DFT results

CV2 (No. 164), +2.4% strain applied along the [11-20] axis
functional: DFT (LDA)
remark: doubtful: the cells may differ in a second way, such as a distortion that only some of them made, so their differences needn't come from the stated change
N(E) within ~0.2 eV of EF: 0.490 states/eV per atom
mean carrier speed at the Fermi energy: 3.675 10⁵ m/s
elastic strain energy: -6.457 meV per atom
uniaxial stress (tension positive): 2.978 GPa

BaPdSiGe2 (I4mm), +3% biaxial strain in the (100) plane
functional: DFT (LDA)
N(E) within ~0.2 eV of EF: 0.358 states/eV per atom
elastic strain energy: 14.67 meV per atom
mean biaxial stress (tension positive): 3.724 GPa

GaIn2Zr3 (No. 123)
functional: LDA+SOC
N(E) within ~0.2 eV of EF: 0.751 states/eV per atom

CuIn (No. 194)
functional: DFT-PBEsol
N(E) within ~0.2 eV of EF: 0.440 states/eV per atom
mean carrier speed at the Fermi energy: 10.28 10⁵ m/s

CdZnZrLa (No. 139)
functional: r²SCAN+SOC
N(E) within ~0.2 eV of EF: 0.856 states/eV per atom

PbV5 (No. 65)
functional: DFT (LDA)
N(E) within ~0.2 eV of EF: 0.929 states/eV per atom

NiRuSc2 (No. 225)
functional: DFT (LDA)
N(E) within ~0.2 eV of EF: 0.425 states/eV per atom
mean carrier speed at the Fermi energy: 4.446 10⁵ m/s
Voigt–Reuss–Hill shear modulus: 61.47 GPa
Young's modulus E in the Hill approximation: 162.5 GPa
single-crystal elastic constant C11: 230.4 GPa
single-crystal elastic constant C12: 113.4 GPa

Ca2AuPd (P4/mmm)
functional: HISS+SOC
N(E) within ~0.2 eV of EF: 0.322 states/eV per atom
mean carrier speed at the Fermi energy: 7.990 10⁵ m/s